DFT results

rev-vdW-DF2 predicts that the reaction RuCp2(g) + 10 HCOOH(g) → Ru(s) + 20 CO(g) + 15 H2(g) (remark: this method missed its lab check, putting depositions too far uphill) has a ΔE_elec of reaction of 23.39 eV, a ΔG_rxn (200 °C, each gas at 1 bar) of 3.35 eV, a ΔG_rxn (300 °C, each gas at 1 bar) of -0.01 eV and a ΔG_rxn (400 °C, each gas at 1 bar) of -3.38 eV.
DD-PBE0 on HSE06 geometries predicts that a complex of substitutional tin on the indium site and zinc on the gallium site in InGaZnO4 (P2/m) (Ga and Zn ordered in rows, charge +1, spin 1/2, on the In site with 6 O at a mean 2.19 Å, about Cs symmetry, nucleus: Ga with 5 O at 1.89 to 2.00 Å, 1.94 Å from the atom with the most spin) has an e²qQ/h for ⁶⁹Ga of 23.7 MHz and an atomic spin population (Voronoi partitioning) of -0.011 electrons.
r2SCAN-D4//ωB97X-D3(BJ) gives the gas-phase dissociative ionization e⁻ + Fe(dmbd) → Fe⁺ + dmbd + 2 e⁻ (dmbd: 2,3-dimethylbutadiene) (remark: not checked against measurements; a ground state's spin is unsure) a 0 K thermochemical threshold energy of 9.29 eV.
optB88-vdW//rev-vdW-DF2 gives the reaction CH3NH2* → CH3* + NH2* on N-terminated ε-TaN(10-11) (remark: not checked against measurements) a reaction energy with each species adsorbed separately of -1.48 eV.